Simulation summary

According to PBE0-D3(BJ)//ωB97X-D3(BJ), the ligand-exchange reaction MoF₆ + Al(N(CH₃)₂)3 → Mo(N(CH₃)₂)F₅ + Al(N(CH₃)₂)2F in the gas phase (remark: not checked against measurements) has a ΔH_rxn at 298 K of -117.9 kJ/mol. According to r2SCAN-D4//ωB97X-D3(BJ), the bimolecular gas-phase addition step H₂ + OsO₄ → OsO₂(OH)₂ (remark: not checked against measurements) has a ΔH_rxn at 298 K of -64.8 kJ/mol. According to r2SCAN+rVV10//PBE0-D3(BJ), the gas-phase reaction CH3CH2CH2CH2CH3 → CH3CH2CH2CHCH2 + H2 (remark: not checked against measurements) has an enthalpy of reaction at 298 K of 133.4 kJ/mol. At the CCSD(T)//PBE0-D3(BJ) level, the gas-phase reaction Ti(N(CH3)2)3Cp → Ti(N(CH3)2)3 + Cp (remark: not checked against measurements) shows an enthalpy of reaction at 298 K of 363.6 kJ/mol. According to PBE0-D3(BJ), the gas-phase reaction Al(CH3CH2CH2CH2)(CH3)2 → Al(CH3)2 + CH3CH2CH2CH2 (remark: not checked against measurements) has an enthalpy of reaction at 298 K of 313.8 kJ/mol and a ΔS_reaction (T = 298 K, P = 1 bar) of 194 J/(mol K). At the CCSD(T)//PBE0-D3(BJ) level, the gas-phase reaction Sr(OMe)2 → SrH(OMe) + HCHO (remark: not checked against measurements) shows an enthalpy of reaction at 298 K of 245.8 kJ/mol. At the PW6B95-D3(BJ)//ωB97X-D3(BJ) level, gas-phase ligand exchange between GeCl₄ and AlH(CH₃)₂ to form GeHCl₃ and Al(CH₃)₂Cl (remark: not checked against measurements) shows a ΔH_rxn at 298 K of -113.6 kJ/mol. At the r2SCAN-D4//PBE0-D3(BJ) level, the gas-phase reaction PtF5 → PtF4 + F (remark: not checked against measurements; spin-orbit coupling is treated only roughly) shows an enthalpy of reaction at 298 K of 153.7 kJ/mol. At the ωB97M-V//PBE0-D3(BJ) level, the gas-phase reaction AlBrI2 → AlBrI + I (remark: not checked against measurements) shows an enthalpy of reaction at 298 K of 318.1 kJ/mol. At the PBE0-D3(BJ) level, the gas-phase reaction Al(N(CH3)2)2(CH3O) → AlH(N(CH3)2)(CH3O) + CH3NCH2 (remark: not checked against measurements) shows an enthalpy of reaction at 298 K of 171.0 kJ/mol and a ΔS_reaction (T = 298 K, P = 1 bar) of 168 J/(mol K). At the ωB97M-V//PBE0-D3(BJ) level, the gas-phase reaction B(NEt2)3 + NH3 → B(NH2)(NEt2)2 + HNEt2 (remark: not checked against measurements) shows an enthalpy of reaction at 298 K of -1.5 kJ/mol, a G(products) − G(reactants) at 298 K and 1 bar of -16 kJ/mol, a G(products) − G(reactants) at 500 K and 1 bar of -30 kJ/mol and a G(products) − G(reactants) at 700 K and 1 bar of -43 kJ/mol. At the ωB97M-V//PBE0-D3(BJ) level, the gas-phase reaction Al(MeCp) → Al + MeCp (remark: not checked against measurements) shows an enthalpy of reaction at 298 K of 392.5 kJ/mol. At the PBE0-D3(BJ)//ωB97X-D3(BJ) level, the gas-phase abstraction Ir(EtCp)(chd) + CH3 → Ir(cyclo[CH2CHCHCHCHCH])(EtCp) + CH4 (chd: 1,3-cyclohexadiene) (remark: the same calculation in ωB97M-V missed its lab check on transition metals' reaction enthalpies) shows a ΔH_rxn at 298 K of -65.1 kJ/mol. At the ωB97M(2)//PBE0-D3(BJ) level, the gas-phase reaction cyclo[C(CHCH3)CHCHCHCH] → cyclo[C(CCH2)CHCHCHCH] + H2 (remark: not checked against measurements) shows an enthalpy of reaction at 298 K of 177.3 kJ/mol. According to r2SCAN-D4//ωB97X-D3(BJ), the gas-phase reaction Si(OCH3)3(CH2CH2CH3) + cyclo[OSiH2OSiH2OSiH2OSiH2] → Si(OCH3)2(CH2CH2CH3)(OSiH2OSiH2OSiH2OSiH2OCH3) (second reactant: a molecular model of a siloxane ring of four Si; surface modeled: silica) (remark: not checked against measurements) has a ΔH_rxn at 298 K of -36.6 kJ/mol. At the PW6B95-D3(BJ)//ωB97X-D3(BJ) level, the gas-phase addition Mo((CH3)3CN)2(N(CH3)2)2 + H2 → MoH((CH3)3CNH)((CH3)3CN)(N(CH3)2)2 (remark: not checked against measurements) shows a ΔH_rxn at 298 K of 29.8 kJ/mol. At the rev-vdW-DF2//PBE0-D3(BJ) level, the gas-phase reaction CH2CCH2 → CH2CCH + H shows an enthalpy of reaction at 298 K of 381.9 kJ/mol. According to PBE0-D3(BJ)//ωB97X-D3(BJ), the gas-phase reaction in which HI adds oxidatively to the acetylacetonato complex Ir(acac)(CO)₂ to produce IrH(acac)I(CO)₂ (acac: acetylacetonate) (remark: the same calculation in ωB97M-V missed its lab check on transition metals' reaction enthalpies; the path may end in a higher isomer of the product) has a ΔH_rxn at 298 K of -76.1 kJ/mol. At the PBE0-D3(BJ)//ωB97X-D3(BJ) level, the gas-phase ligand exchange ZnCl2 + Zn(C2H5)2 → Zn(C2H5)Cl + Zn(C2H5)Cl (remark: not checked against measurements) shows a ΔH_rxn at 298 K of -38.2 kJ/mol. According to ωB97M-V//ωB97X-D3(BJ), the gas-phase ligand exchange Rh(acac)(cod) + Si2H6 → RhH(cod) + CH3C(O)CHC(CH3)OSiH2SiH3 (acac: acetylacetonate, cod: 1,5-cyclooctadiene) (remark: not checked against measurements) has a ΔH_rxn at 298 K of 143.4 kJ/mol, a ΔG_rxn (100 °C, 1 bar) of 128.2 kJ/mol, a ΔG_rxn (200 °C, 1 bar) of 123.9 kJ/mol, a ΔG_rxn (300 °C, 1 bar) of 119.7 kJ/mol and a ΔG_rxn (400 °C, 1 bar) of 115.4 kJ/mol. According to PBE0-D3(BJ), the gas-phase reaction Co(CO)3(NO) → Co(CO)3 + NO (remark: not checked against measurements) has an enthalpy of reaction at 298 K of 180.5 kJ/mol and a ΔS_reaction (T = 298 K, P = 1 bar) of 171 J/(mol K). According to PW6B95-D3(BJ)//ωB97X-D3(BJ), HfI₄ + CH₃OH → Hf(CH₃O)I₃ + HI (gas-phase protonolysis) (remark: the same calculation in ωB97M-V missed its lab check on transition metals' reaction enthalpies) has a ΔH_rxn at 298 K of -19.4 kJ/mol. At the r2SCAN-D4//PBE0-D3(BJ) level, the gas-phase reaction InI3 + NH3 → InI2(NH2) + HI (remark: not checked against measurements) shows an enthalpy of reaction at 298 K of 124.4 kJ/mol. At the r2SCAN-D4//PBE0-D3(BJ) level, the gas-phase reaction Lu(OEt)3 → LuH(OEt)2 + MeCHO (remark: not checked against measurements) shows an enthalpy of reaction at 298 K of 232.8 kJ/mol. According to CCSD(T)//ωB97X-D3(BJ), gas-phase ligand exchange between In(CH₃)₃ and Si₂H₆ to form InH(CH₃)₂ and CH₃SiH₂SiH₃ (remark: not checked against measurements) has a ΔH_rxn at 298 K of -13.3 kJ/mol. According to ωB97M-V//PBE0-D3(BJ), the gas-phase reaction Al(CH3CH(CH3)O)(N(CH3)2)2 → Al(CH3CH(CH3)O)(N(CH3)2) + N(CH3)2 (remark: not checked against measurements) has an enthalpy of reaction at 298 K of 390.7 kJ/mol. According to rev-vdW-DF2//PBE0-D3(BJ), the gas-phase reaction SiI3OCH(CH2N(CH3)2)(CH3) → SiI2OCH(CH2N(CH3)2)(CH3) + I has an enthalpy of reaction at 298 K of 232.2 kJ/mol. At the PBE0-D3(BJ) level, the gas-phase reaction Hf(iBu)4 → HfH(iBu)3 + Me2C=CH2 (remark: not checked against measurements) shows an enthalpy of reaction at 298 K of 122.4 kJ/mol and an entropy of reaction, ΔS_rxn (T = 298 K, P = 1 bar) of 186 J/(mol K). At the RPBE//PBE0-D3(BJ) level, the gas-phase reaction Al(N(CH3)2)I2 → AlI2 + N(CH3)2 (remark: not checked against measurements) shows an enthalpy of reaction at 298 K of 303.0 kJ/mol. According to CCSD(T)//ωB97X-D3(BJ), the homogeneous gas reaction SiH₃CH₃ + Br → SiH₂CH₃ + HBr (abstraction by Br) has a ΔH_rxn at 298 K of 22.5 kJ/mol. According to r2SCAN-D4//PBE0-D3(BJ), the gas-phase reaction BiH2(OMe) → BiH + MeOH (remark: not checked against measurements; spin-orbit coupling is treated only roughly) has an enthalpy of reaction at 298 K of 5.8 kJ/mol. According to CCSD(T)//PBE0-D3(BJ), the gas-phase reaction AlH2(Me-amd) → AlH(Me-amd) + H (Me-amd: N,N'-dimethylacetamidinate) (remark: not checked against measurements) has an enthalpy of reaction at 298 K of 365.9 kJ/mol.